r²SCAN+rVV10 run on hexagonal N2SbSc3 [P63/mmc, hexagonal] finished: volumetric mass density = 5.32 g/cm³, decomposition energy (negative if stable) = 149 meV atom⁻¹, cohesive energy Ec = 5.90 eV/atom, D(EF) = 0.40 per eV per atom
optB86b-vdW run on rhombohedral FNdO finished: volumetric mass density = 6.65 g/cm³, decomposition energy (negative if stable) = -49 meV atom⁻¹ [measured: FNdO (phase not stated): density 6.69 g/cm³]
r²SCAN+rVV10 run on hexagonal Bi3La10Te3 [P-62m, hexagonal] finished: volumetric mass density = 7.55 g/cm³, decomposition energy (negative if stable) = 36 meV atom⁻¹, cohesive energy Ec = 4.77 eV/atom, D(EF) = 0.69 per eV per atom
DFT-r2SCAN run on monoclinic AgGaSe3Zn [Cm, monoclinic] finished: volumetric mass density = 5.49 g/cm³, decomposition energy (negative if stable) = 21 meV atom⁻¹, cohesive energy Ec = 3.08 eV/atom
DFT-r2SCAN run on trigonal Ni15Si24Zn [P3m1, trigonal] finished: volumetric mass density = 5.18 g/cm³, decomposition energy (negative if stable) = 48 meV atom⁻¹, cohesive energy Ec = 4.92 eV/atom, D(EF) = 0.24 per eV per atom
DFT-r2SCAN run on rhombohedral NY2 [R-3m, rhombohedral] finished: volumetric mass density = 5.02 g/cm³, decomposition energy (negative if stable) = 78 meV atom⁻¹, cohesive energy Ec = 5.57 eV/atom, D(EF) = 0.34 per eV per atom
DFT-r2SCAN run on tetragonal LiPt4Si3Sr2 [P-4m2, tetragonal] finished: volumetric mass density = 9.50 g/cm³, decomposition energy (negative if stable) = 19 meV atom⁻¹, cohesive energy Ec = 5.15 eV/atom, D(EF) = 0.51 per eV per atom
DFT-r2SCAN run on tetragonal Cu16Ni47Pd [I4/mmm, tetragonal] finished: volumetric mass density = 9.35 g/cm³, decomposition energy (negative if stable) = 61 meV atom⁻¹, cohesive energy Ec = 4.40 eV/atom, D(EF) = 0.81 per eV per atom
DFT-r2SCAN run on Sb5Se5S2 [P1] finished: volumetric mass density = 4.74 g/cm³, decomposition energy (negative if stable) = 51 meV atom⁻¹, cohesive energy Ec = 2.83 eV/atom
r²SCAN+rVV10 run on orthorhombic BHf4N2 [Cmcm, orthorhombic] finished: volumetric mass density = 13.23 g/cm³, decomposition energy (negative if stable) = 55 meV atom⁻¹, cohesive energy Ec = 7.48 eV/atom, D(EF) = 0.28 per eV per atom
r²SCAN+D4 run on monoclinic Se2Ta6Te [C2/m, monoclinic] finished: volumetric mass density = 12.44 g/cm³, decomposition energy (negative if stable) = 8 meV atom⁻¹, D(EF) = 0.67 per eV per atom
DFT-r2SCAN run on monoclinic NiTeY3 [C2/m, monoclinic] finished: volumetric mass density = 5.76 g/cm³, decomposition energy (negative if stable) = 37 meV atom⁻¹, cohesive energy Ec = 4.63 eV/atom, D(EF) = 0.79 per eV per atom
DFT-r2SCAN run on HfZrAu2Ga2 [P-6m2] finished: volumetric mass density = 12.14 g/cm³, decomposition energy (negative if stable) = -7 meV atom⁻¹, cohesive energy Ec = 4.73 eV/atom, D(EF) = 0.29 per eV per atom
DFT-r2SCAN run on rhombohedral Dy3S2 [R-3m, rhombohedral] finished: volumetric mass density = 7.70 g/cm³, decomposition energy (negative if stable) = 2 meV atom⁻¹, D(EF) = 0.35 per eV per atom
DFT-r2SCAN run on Sc2CoIn [Fm-3m] finished: volumetric mass density = 5.63 g/cm³, decomposition energy (negative if stable) = 85 meV atom⁻¹, cohesive energy Ec = 4.18 eV/atom, D(EF) = 0.36 per eV per atom
r²SCAN+rVV10 run on hexagonal BrCdHSe [P63mc, hexagonal] finished: volumetric mass density = 4.85 g/cm³, decomposition energy (negative if stable) = 44 meV atom⁻¹, cohesive energy Ec = 2.50 eV/atom
DFT-r2SCAN run on rhombohedral Rh9Ti2W [R3m, rhombohedral] finished: volumetric mass density = 11.93 g/cm³, decomposition energy (negative if stable) = 7 meV atom⁻¹, cohesive energy Ec = 6.07 eV/atom, D(EF) = 0.63 per eV per atom
r²SCAN+rVV10 run on orthorhombic KO4SrV [Pnma, orthorhombic] finished: volumetric mass density = 3.79 g/cm³, decomposition energy (negative if stable) = -41 meV atom⁻¹, cohesive energy Ec = 5.66 eV/atom
r²SCAN+rVV10 run on hexagonal CdTe [P6222, hexagonal] finished: volumetric mass density = 6.47 g/cm³, decomposition energy (negative if stable) = 72 meV atom⁻¹, cohesive energy Ec = 2.36 eV/atom [measured: CdTe (zincblende, F-43m): density 5.854 g/cm³, cohesive energy 2.08 eV per atom]
DFT-r2SCAN run on monoclinic Co3Hf2Ni4 [C2, monoclinic] finished: volumetric mass density = 11.19 g/cm³, cohesive energy Ec = 5.34 eV/atom, D(EF) = 0.755 per eV per atom
DFT-r2SCAN run on monoclinic Ge2Se5Sr2 [P21/c, monoclinic] finished: volumetric mass density = 4.86 g/cm³, decomposition energy (negative if stable) = -14 meV atom⁻¹, cohesive energy Ec = 3.91 eV/atom [measured: density 4.992 g/cm³ (monoclinic, calculated from lattice parameters)]
DFT-r2SCAN run on SrCaZn [Pnma] finished: volumetric mass density = 2.91 g/cm³, decomposition energy (negative if stable) = 22 meV atom⁻¹, cohesive energy Ec = 1.93 eV/atom, D(EF) = 1.03 per eV per atom
DFT-r2SCAN run on trigonal Co2Fe [P-3m1, trigonal] finished: volumetric mass density = 8.56 g/cm³, decomposition energy (negative if stable) = 44 meV atom⁻¹, cohesive energy Ec = 4.81 eV/atom, D(EF) = 0.67 per eV per atom
DFT-HSE06 run on cubic Ni16O32ScTi7 [P-43m, cubic] finished: volumetric mass density = 5.23 g/cm³, decomposition energy (negative if stable) = 30 meV atom⁻¹
r²SCAN+rVV10 run on triclinic Ge2Na4Se5 [P-1, triclinic] finished: volumetric mass density = 3.88 g/cm³, decomposition energy (negative if stable) = -33 meV atom⁻¹, cohesive energy Ec = 3.33 eV/atom [measured: Ge2Na4Se5 (monoclinic): density 3.75 g/cm³ (directly measured density)]
r²SCANh run on trigonal Bi3HoO18Si6 [P3, trigonal], non-spin-polarized finished: volumetric mass density = 5.51 g/cm³
DFT-r2SCAN run on Cd3BeSe4 [I-42m] finished: volumetric mass density = 5.42 g/cm³, cohesive energy Ec = 2.92 eV/atom
optB86b-vdW run on orthorhombic ClDyF2 [Cmcm, orthorhombic] finished: volumetric mass density = 6.31 g/cm³, decomposition energy (negative if stable) = 0 meV atom⁻¹
DFT-r2SCAN run on Heusler ScNi2Sn [Fm-3m] finished: volumetric mass density = 7.80 g/cm³, decomposition energy (negative if stable) = 5 meV atom⁻¹, cohesive energy Ec = 4.68 eV/atom, D(EF) = 0.57 per eV per atom
DFT-r2SCAN run on LuScTa2O8 [P2] finished: volumetric mass density = 8.16 g/cm³, decomposition energy (negative if stable) = 9 meV atom⁻¹, cohesive energy Ec = 7.41 eV/atom
DFT-r2SCAN run on tetragonal CuFe3Pt4 [P4/mmm, tetragonal] finished: volumetric mass density = 15.22 g/cm³, decomposition energy (negative if stable) = 22 meV atom⁻¹, cohesive energy Ec = 5.39 eV/atom, D(EF) = 0.59 per eV per atom
DFT-r2SCAN run on Co4Al3Si [Im-3m] finished: volumetric mass density = 6.44 g/cm³, decomposition energy (negative if stable) = 6 meV atom⁻¹, cohesive energy Ec = 4.82 eV/atom, D(EF) = 0.24 per eV per atom